When a cubic VIrAl₂(110) slab (space group Fm-3m, no. 225) (4.3 Å film) is calculated with DFT (LDA) (remark: doubtful), the work function φ is 4.64 eV.

When a tetragonal Co₂PtNi₂Al₅(110) slab (space group P4/mmm, no. 123) (4.0 Å film) is calculated with DFT-PBEsol, the work function φ is 4.80 eV.

When a freestanding sheet of AgP₂VS₆ is calculated with rev-vdW-DF2+SOC (remark: not the ground state), the work function φ is 5.60 eV.

When a monoclinic AgAl(100) slab (space group C2/m, no. 12) (8.2 Å film) is calculated with DFT-PBEsol, the work function φ is 4.49 eV.

When a tetragonal CaZr₄Zn₅(101) slab (space group P4/mmm, no. 123) (6.6 Å film) is calculated with DFT-PBEsol, the work function φ is 3.77 eV.

When a tetragonal Co₄PdAl₅(110) slab (space group P4/mmm, no. 123) (7.9 Å film) is calculated with DFT-HSE06, the work function φ is 4.73 eV.

When a tetragonal Ta₈Nb(110) slab (space group I4/mmm, no. 139) (20.9 Å film) is calculated with DFT-HSE06, the work function φ is 4.94 eV.

When a rhombohedral ordered Hf₁.₅Zr₀.₅CN(11-20) slab (space group R3m, no. 160) (4.8 Å film) is calculated with DFT-r2SCAN, the work function φ is 3.31 eV.